Si vacancy-4H complex in the near-interface region of SiO<sub>2</sub> on strained Si<sub>0.75</sub>Ge<sub>0.25</sub>(001) matched to Si, 3.5 angstroms inside the Si<sub>0.75</sub>Ge<sub>0.25</sub> from interface 1 by r²SCAN (remark: one site in one model; a nearby site is lower; a lower state of another sort isn't counted; includes a wider rearrangement of the stack; not checked against measurements) -> passivation reaction energy relative to H<sub>2</sub> molecules, with the Fermi level at Si<sub>0.75</sub>Ge<sub>0.25</sub> midgap (negative if exothermic) -2.68 eV
hydroxylated wurtzite ZnO(0001), with 5.6 bridging OH per nm², C atom (in CHO2; bonded to H and 2 O) of the adsorbed product of the step OH* + HCOOH → O2CH* + H2O, coverage 0.92 per nm² by r2SCAN ΔSCF on r2SCAN+rVV10 geometries (remark: not checked against measurements; the slab has an unscreened polarization field; the product may have lower forms) -> initial-state C 1s core-level shift vs. C bonded to H and 2 O in gas-phase HCOOH -1.43 eV
third transition state in the aqueous cleavage of the Si-Si bond of SiF-Si at a corner of a ten-atom cage cut from silicon and capped with H, as on a (111) face (a cluster model of silicon) by water (helped by NH3), 3 further explicit waters, etchant at 1 mol/L, associative path; at this point: H transfer by ωB97M-V/SMD//B3LYP-D4 -> IAO atomic charge at the Si centre 1.14 e, IAO charge on the leaving Si -0.12 e
amorphous oxide of In and Ga in the atomic ratio 2:1, O atom (bonded to 2 In and 1 Ga; 3.35 Å from the defect) at an O vacancy with one H 2.6 Å away (charge -1; as H on metal; the missing O was bonded to 3 In and 1 Ga; the metals nearest to the vacant site are In at 1.7 Å, Ga at 2.2 Å, In at 2.2 Å, Ga at 2.5 Å and Ga at 3.5 Å) by r²SCAN (remark: not checked against measurements; a learned potential made the glass; metals trap two of the electrons, and in HSE06 such forms are almost never as stable as charge +1; without the cell's charged background, about 0.2 eV higher per unit of positive charge; with the core hole its sign may differ) -> ΔE<sub>B</sub>(O 1s, initial state) with respect to the pristine-film O average -0.07 eV, defect-induced initial-state shift in the O 1s binding energy of the same atom 0.32 eV
splitting of CHC* into CH* + C* on Mo/Si mixed-terminated MoSi<sub>2</sub>(110) (tetragonal phase) by RPBE//rev-vdW-DF2 -> forward activation barrier from the adsorbed reactant 1.24 eV
4H-SiC (space group P6<sub>3</sub>mc, No. 186), vacancy on the C sublattice paired with a vanadium atom occupying a Si lattice site, 4H polytype, charge 0, spin 1/2, on the hexagonal site of C and the hexagonal site of Si, about Cs symmetry, nucleus: C with 4 Si at 1.87 to 1.89 Å, 3.46 Å from the atom with the most spin, mean of 2 alike by HSE06 -> A(¹³C) principal value (smallest in magnitude) -12.3 MHz, A(¹³C) principal value (second largest in magnitude) -12.6 MHz, ¹³C hyperfine principal value A<sub>zz</sub> (largest in magnitude) -18.0 MHz, core contribution to A<sub>iso</sub>(¹³C) 1.88 MHz
bilayer of BiTeCl (Te-Bi-Cl from the bottom) on BiTeCl (Cl-Bi-Te from the bottom) in AcB CbA stacking, stacking sequence read from the bottom up, capital letters denote anions by optB86b-vdW (remark: not checked against measurements) -> wavenumber of the rigid-layer shear mode 12.1 cm-1, interlayer breathing mode of rigid layers 24.6 cm-1
AlH3(N(CH3)3) adsorbed on Al/Sc-terminated Al3Sc(111) precovered with 5.2 I per nm², surface cell area 1.16 nm² by r2SCAN+rVV10//rev-vdW-DF2 (remark: the same calculation in rev-vdW-DF2 missed its lab check on clean surfaces; the layer rearranges into a higher form than its reference, and a lower one may exist) -> adsorption energy E<sub>ads</sub> (negative = bound) -1.26 eV
complexation reaction [Ge(OH)<sub>4</sub>] + C<sub>4</sub>H<sub>6</sub>O<sub>5</sub> ⇌ [Ge(C<sub>4</sub>H<sub>5</sub>O<sub>5</sub>)(OH)<sub>3</sub>] + H<sub>2</sub>O in aqueous medium, ligand, in any protonation state: L-malate by PBE0-D3(BJ)/SMD//B3LYP-D4 with 12 explicit outer waters (remark: not checked against measurements, and ωB97M-V/SMD's mean absolute error on binding constants is 2.5 log units) -> common logarithm of the reaction equilibrium constant at 25 °C 0.0
dimer-reconstructed (100) face of Si<sub>0.5</sub>Ge<sub>0.5</sub> with OH bound to each dimer's silicon atom and H to its germanium partner, alternating sides along the row, etch step (*GeH)(*Si)2Si(OH) + H2O(g) + H2O(g) → (*Si)2Si(OH)2 + *GeH2 + H2O(g) (H2O breaking the Si-Ge dimer bond, with a second H2O as the proton's relay), initial coordination shell of Si: O at 1.66 Å, two Si at 2.35 and 2.36 Å, Ge at 2.47 Å, rupture of the 2.47 Å bond, supercell area 1.22 nm² by transition-state theory on HSE06-D3(BJ)//r2SCAN+rVV10 with a ωB97M-V cluster correction (remark: r2SCAN+rVV10 missed its lab check on barriers; one random arrangement of the alloy) -> log10 of the elementary-step rate constant in s⁻¹ from the adsorbed state at T = 25 °C -7.6, log10 of the elementary-step rate constant in s⁻¹ from the adsorbed state at T = 250 °C 0.3, log10 of the elementary-step rate constant in s⁻¹ from the adsorbed state at T = 600 °C 4.5
non-crystalline In–Ga–Zn oxide with [In]:[Ga]:[Zn] = 2:1:3, Zn atom (bonded to 4 O; 3.81 Å from the defect) at two interstitial H from a split H2 (charge 0; as one H on metal and a hydroxyl; the metals nearest to either H are Zn at 1.7 Å, Zn at 1.8 Å, Zn at 2.2 Å, In at 2.6 Å and In at 2.8 Å) by r²SCAN (remark: not checked against measurements; a learned potential made the glass; with the core hole its sign may differ) -> ΔE<sub>B</sub>(Zn 1s, initial state) with respect to the pristine-film Zn average 0.10 eV, defect-induced initial-state shift in the Zn 1s binding energy of the same atom -0.02 eV
VN (space group P-6m2), Cd on V's site, rich limits set by the pure elements or spontaneous vacancies, ignoring other compounds by RPBE on r2SCAN geometries (remark: not checked against measurements; a structure wasn't relaxed in its final electronic state) -> defect formation energy of dissolved Cd, V-rich chemical potentials, bulk Cd reference 6.79 eV, defect formation energy of dissolved Cd, N-rich chemical potentials, bulk Cd reference 4.85 eV
I abstraction from adsorbed SiIOC(CH<sub>3</sub>)(CHC(CH<sub>3</sub>)(O)) to give adsorbed SiOC(CH<sub>3</sub>)(CHC(CH<sub>3</sub>)(O)) and adsorbed I on the Sc/Si-terminated ScSi(010) surface (axes c < a < b) by RPBE//rev-vdW-DF2 (remark: not checked against measurements) -> energy of reaction with all species adsorbed separately -1.06 eV
gas-phase dissociation InPhCl2 → InCl2 + Ph by CCSD(T)//ωB97X-D3(BJ) (remark: not checked against measurements) -> bond cleavage energy at 0 K 3.19 eV
hydroxylated monoclinic ZrO2(-111), with 4.5 bridging OH per nm², Zr atom (in C4H11N2Zr; bonded to 2 N and C, and to 2 O of the surface) of the adsorbed product of the step O-Zr(NMe2)3* → O-Zr(NMe2)(NMeCH2)* + HNMe2 (earlier: Zr(NMe2)4 binds at O-H and loses NMe2 as HNMe2), coverage 0.75 per nm² by HSE06 ΔSCF on r2SCAN+rVV10 geometries (remark: its lab check passed, but had no case like this; the product may have lower forms; less sure for a transition metal in a compound) -> E<sub>B</sub>(Zr 3d5/2) − E<sub>B</sub>(substrate Zr 3d5/2) -1.15 eV
one additional S atom incorporated in an amorphous Ti<sub>35</sub>Si<sub>22</sub>N<sub>43</sub> matrix, one cell, ground-state site, nearby Ti at 2.42, 2.45, 2.49 and 2.59 Å by r²SCAN (remark: a most stable site has a host atom moved to another place, and a lower one may have been missed; a learned potential made the glass) -> ν<sub>min</sub> of the three S modes (host fixed) 219 cm-1, S local vibrational mode (LVM) frequency (middle of three, fixed host) 298 cm-1, ν<sub>max</sub> of the three S modes (host fixed) 336 cm-1
hydroxyl-covered (0001) face of alpha-Al<sub>2</sub>O<sub>3</sub> bearing 15.3 bridged OH groups per square nanometre, C atom (in a molecule with no bond to the surface; bonded to O and 2 C; one of 6 alike) of intact adsorbed Ir(acac)3, surface coverage 0.73 nm⁻² by r2SCAN on r2SCAN+rVV10 geometries -> Bader effective charge of carbon in the ground state 0.69 e, atoms-in-molecules (AIM) charge on C with the core vacancy present and its charge counted -0.41 e, change in adsorbate Bader electron population from the ground state to the core-hole state (overestimates electron transfer) 0.05, spread of the C 1s initial-state shifts across like atoms (highest minus lowest) 0.05 eV
unmodified HfO<sub>2</sub>(001) in the monoclinic phase, ordered monolayer of the alcohol C10H5F17O (R-OH → RO* + H*, R = 1H,1H,2H,2H-perfluorodecyl, H* on a surface anion), Γ = 1.9 molecules nm⁻², 1/cell by BEEF-vdW on rev-vdW-DF2 geometries (remark: this kind of calculation missed its lab check; such changes were mostly too negative; the surface may rebuild to a lower form; the reference surface relaxed to a lower form) -> work function change upon coating (vacuum level shift, no band bending) -0.56 eV
a (001) superlattice of anatase TiO2 and GeO2, 2 and 1 cation planes in turn, stress-free, space group C2/c by r2SCAN+rVV10 (remark: not checked against measurements) -> ⟨Ti–X⟩ bond length 1.941 Å, shortest bond distance involving titanium 1.915 Å, effective coordination number (ECoN) of Ti 5.9, maximum Ti displacement from the ideal position 0.05 Å, ⟨Ge–X⟩ bond length 1.894 Å, shortest bond distance involving germanium 1.885 Å
H-covered AlN(000-1), reaction AlCH3(g) + H* → AlH(CH3)* (insertion in a surface bond) at a surface N atom, H on three top atoms in four, 1.00 nm² cell by rev-vdW-DF2//r2SCAN+rVV10 (remark: not checked against measurements) -> ΔE<sub>ads</sub> of the pre-reaction complex (negative when bound) -1.51 eV, E<sub>rxn</sub> of the product vs. separated reactants -2.72 eV
diamond cubic Si, Li at an interstitial site paired with a substitutional Au dopant (Li<sub>i</sub>–Au<sub>Si</sub>), charge -1, spin 1/2, about C1 symmetry, nucleus: Si with 4 Si at 2.36 to 2.37 Å, 3.86 Å from the atom with the most spin by HSE06 (remark: the isotropic part lacks core polarization) -> weakest principal silicon-29 hyperfine coupling -20.5 MHz, intermediate-magnitude principal value of the ²⁹Si hyperfine tensor -21.1 MHz, ²⁹Si A-tensor eigenvalue of greatest magnitude -32.7 MHz
zinc-blende InP (space group F-43m, No. 216), Se atom occupying a P lattice site paired with P on the In site (Se<sub>P</sub>–P<sub>In</sub>), lowest-energy configuration for each charge state by HSE06 (remark: the pair may not be bound) -> formation enthalpy change ΔH<sub>f</sub> of the defect (q = +2, E<sub>F</sub> = E<sub>VBM</sub>) at -1.5% hydrostatic volumetric strain 0 meV, formation enthalpy change ΔH<sub>f</sub> of the defect (q = +2, E<sub>F</sub> = E<sub>VBM</sub>) at +1.5% hydrostatic volumetric strain -3 meV, formation energy shift for q = +2 at E<sub>F</sub> = E<sub>V</sub> under -2% in-plane biaxial strain on (001), energetically preferred orientation 130 meV, formation energy shift for q = +2 at E<sub>F</sub> = E<sub>V</sub> under +2% in-plane biaxial strain on (001), energetically preferred orientation 232 meV, change in defect formation energy at -1% strain under uniaxial stress along [110] for charge state +2, most favorable orientation, Fermi level at the VBM 64 meV, change in defect formation energy at +1% strain under uniaxial stress along [110] for charge state +2, most favorable orientation, Fermi level at the VBM 23 meV
the aqueous cleavage of the Si-N bond of Si(NH2)F2-N(SiH3)2 (a cluster model of silicon nitride) by HF with HCl, 3 further explicit waters, etchant at 1 mol/L, its parts already together, associative path by PBE0-D3(BJ)/SMD//B3LYP-D4 (remark: this method missed its lab check; a structure keeps a stray imaginary mode) -> Gibbs free energy of the fifth transition state (Si–N bond cleavage) relative to the separated reactants at 25 °C -45.0 kJ/mol
trigonal Te (space group P3<sub>1</sub>21, No. 152), Li at an interstitial site (Li<sub>i</sub>) by HSE06 + a hydrogenic model with r2SCAN's band mass (remark: an unsure finite-size correction; a lower state may be missing; spin-orbit coupling matters here, and is left out; this method missed its lab check) -> E(+1/0) - E<sub>VBM</sub> 0.61 eV